DFT results

At the PBEsol level, a (10-10)-cut slab of ZrNi2Si (about 10 Å thick (on the ordered crystal's own axes), with Pt for the outermost Ni) shows a vacuum work function of 4.13 eV.
According to HSE06, a (0001)-cut slab of Ti6Al2O (about 9 Å thick (on the ordered crystal's own axes), with Sn for the outermost Ti) has a vacuum work function of 4.21 eV.
According to rMS-RPBEl, a Bi_{Te} center (next to 2 V and 1 Zr) in a sheet of Zr2VS4Te2 (1 in 6) (remark: doubtful) has a vacuum work function of 5.31 eV.
According to optPBE-vdW, a (001) film of ScPdGa (about 8 Å thick, with Al for the outermost Ga) has a vacuum work function of 4.39 eV.